First-principles data

Q: What does DFT (r2SCAN) give for a (001)-oriented surface of Ta₆Ni₁₆Ge₃Si₄ (I4/mmm) (treated as non-magnetic)?
A: The γ_surf is 2.57 J m-2.

Task: estimate the an estimate of Ce³⁺'s light (r2SCAN+U ΔSCF and a learned potential's force constants, scaled to measurement) result for Gd₂Si₂O₇ (Pnma).
Answer: predicted energy of the 5d–4f luminescence of Ce³⁺ 3.45 eV

Q: What does DFT (r2SCAN) give for a (131)-oriented surface of Li₂MgNi₂CuAs₃ (Amm2) (treated as non-magnetic)?
A: The γ_surf is 0.88 J m-2.

Q: What does hybrid DFT (HSE06) give for Li₁₁Sr₄Ca₄CuP₄N₁₆ (P1)?
A: The calculated bandgap energy is 3.03 eV.

Q: What does DFT (r2SCAN) give for CdBeSe₂ (Pna2₁)?
A: The ρ is 5.22 g/cm^3, the energy relative to competing phases is 25 meV atom⁻¹ and the cohesive energy is 3.31 eV atom⁻¹.

Task: estimate the DFT (r2SCAN) result for CuPdVO6 (P21212).
Answer: V/N 9.9 Å³ per atom

Q: What does a learned potential, on a structure that the potential relaxed and DFT didn't give for Sc₅Ge₂N₄ (Cm)?
A: The mean atomic volume of the structure optimised with a machine-learned potential and not with DFT is 13.87 Å³ per atom, the energy of formation ΔEf from a machine-learned interatomic potential at the geometry optimized with that potential rather than DFT is -1.451 eV atom⁻¹ and the MLP-predicted formation energy with respect to competing phases for a structure relaxed by the MLP only, without DFT is 249 meV atom⁻¹.

Task: estimate the r2SCAN+U result for cobalt blue (CoAl₂O₄).
Answer: energy relative to competing phases -54 meV atom⁻¹